FeSi-type RuSi (P2$_1$3, no. 198), Mo at an interstitial site (Mo$_{i}$), with the pure elements as reservoirs; r2SCAN with HSE06 band edges (remark: an unsure finite-size correction; a lower state may be missing; not checked against measurements); defect formation energy at mid-gap: 6.78 eV; favored charge state for the Fermi level at the gap center: 2 e